First-principles data

| compound | space group | case | functional | electron effective mass m* [m₀] |
|---|---|---|---|---|
| AgCdVO4 | Pnma | -3.6% uniaxial strain along [001] | DFT-PBE | 0.95 |
| Si$_2$GeO$_6$ | C2 | -3% biaxial strain in the (001) plane, other dimensions held | DFT-PBE | 0.52 |